DFT results

C (space group Fd-3m), (110) surface, 5.1 Å film, hydrogen-capped
functional: DFT-PBEsol
electron affinity: 1.1 eV